Simulation summary

Ni3Au5 in Cmmm; DFT (r2SCAN); computed band gap including spin-orbit coupling 0.00 eV
SnMnMg14 in Amm2; DFT (r2SCAN); computed band gap including spin-orbit coupling 0.00 eV
AlZnCoHf in F-43m; DFT (r2SCAN); computed band gap including spin-orbit coupling 0.00 eV
BiAgCa in P63/mmc; hybrid DFT (HSE06); computed band gap including spin-orbit coupling 0.00 eV